Calculated properties

crystal, symmetry, functional, E_f [eV per atom]
Sc2C, Cmcm, r2SCAN meta-GGA, -0.49